Calculated properties

Zn2GeSiN4 (I-42m), -3% uniaxial strain along [001]
functional: GW (G0W0@r2SCAN)
calculated bandgap energy: 3.46 eV

ZnCoSb (F4̄3m, No. 216)
functional: HSE06
formation energy: 0.10 eV atom⁻¹

SnZnCa (F4̄3m, No. 216)
functional: HSE12
calculated bandgap energy: 0.00 eV

SnPb₂Br₆ (R3̄m, No. 166)
functional: LDA
V/N: 32.2 A^3/atom

Al₂Se₅ (I4/m, No. 87), -2% uniaxial strain parallel to [100]
functional: PET-MAD-S 1.6 (machine-learned potential)
V/N: 24.8 A^3/atom

HgAg₂GeSe₂Te₂ (Fmm2, No. 42), -3% uniaxial strain parallel to [100]
functional: GGA-PBEsol
remark: without LO-TO splitting
top zone-centre optical mode: 242 cm⁻¹

NaH₂N (Pmmn, No. 59)
functional: GGA-PBEsol
lowest optical phonon frequency at Γ (imaginary shown as negative): -115.4 cm⁻¹
ε∞ (isotropic average): 3.007
direction-averaged n(0): 1.734

Au₄LaCa (Imm2, No. 44)
functional: GGA-PBEsol
electronic DOS in a window of about ±0.2 eV centered on the Fermi energy: 0.535 states/eV per atom
shear modulus (VRH average): 16.69 GPa
VRH-averaged elastic modulus E: 47.08 GPa
Poisson's ratio (Voigt–Reuss–Hill average): 0.410
polycrystalline longitudinal sound velocity: 3.030 km s⁻¹
transverse sound velocity vt of the polycrystalline aggregate: 1.182 km s⁻¹

InAl4AsSb4 (R3m), +1.5% uniaxial strain along [11-20]
functional: rSCAN
calculated minimum direct energy gap: 0.179 eV

Sn₄Cu₃ (C2/m, No. 12)
functional: SevenNet-l3i5 (machine-learned potential)
formation energy: 0.02 eV atom⁻¹

InAu₄Lu (Cmmm, No. 65)
functional: r²SCAN
electrical resistivity at 300 K: 16.6 μΩ cm

B2 AlCo (Pm-3m)
functional: AM05
remark: doubtful
electronic DOS in a window of about ±0.4 eV centered on the Fermi energy: 0.489 states/eV per atom